Formula & Symmetry & Case & Theory & Quadrupole coupling eQVzz/h of ⁶⁷Zn [MHz] & Field-gradient asymmetry η & Net spin on the atom (in its Voronoi cell) [electrons] & Net s spin on the atom (in its PAW sphere) [electrons] & Net d spin on the atom (in its PAW sphere) [electrons] \\
\hline
wurtzite ZnO & P63mc & Pb on Zn's site, charge +1, spin 1/2, about C3v symmetry, nucleus: Zn with 4 O at 1.95 to 2.01 Å, 3.31 Å from the atom with the most spin, mean of 3 alike & HSE06 & 12.6 & 0.68 & 0.001 & -0.001 & 0.001 \\